Calculated properties

Q: What does WC give for Cu₂Co₂PtNi (space group P4/mmm, tetragonal) (biaxially strained by +1% in the (001) plane)?
A: The theoretical band gap is 0.00 eV.

Task: estimate the rSCAN result for Li₂SrCaSb₂ (space group P3̄m1, trigonal).
Answer: theoretical band gap 0.82 eV